Computed values

| Crystal | System | Method | Remark | Result |
|---|---|---|---|---|
| t-ZrO2 (110) slab in vacuum (P42/nmc, 5 cation layers) | clean slab with symmetry constraints, indexed to a 3.6 × 3.6 × 5.2 Å bulk cell | r²SCAN+rVV10 | not checked against measurements; keeps its phase only while its symmetry is held; the k-mesh can miss a band edge | ionisation energy (mean of both faces) 7.40 eV; electron affinity (mean of both faces) 3.84 eV; calculated band gap (counting any surface states) 3.6 eV |
| unsupported 2-cation-layer Hf0.5Zr0.5O2 (-111) slab cleaved from the monoclinic P21/c phase | alternately stacked hafnium and zirconium planes, uncoated | HSE06 on r²SCAN+rVV10 geometries | not checked against measurements; the k-mesh can miss a band edge | ionisation energy (face with the higher vacuum level) 7.51 eV; ionisation energy (face with the lower vacuum level) 7.45 eV; electron affinity (face with the higher vacuum level) 2.15 eV; electron affinity (face with the lower vacuum level) 2.09 eV; calculated band gap (counting any surface states) 5.3 eV |
| polar o-phase (Pca21) HfO2 (010) film with 6 layers of metal ions and vacuum on both sides | biaxially strained by +1.5%, bare surfaces, polar axis [001] | one-shot HSE06 on r²SCAN+rVV10 orbitals and geometries | this method missed its lab check; it may have no barrier to the lower form; only metastable; the k-mesh can miss a band edge | ionisation energy (from the bulk band edge, mean of both faces) 8.71 eV |